tetragonal YPt2InP [P4/nmm, tetragonal]; GGA-PBEsol; volume 19 Å³/atom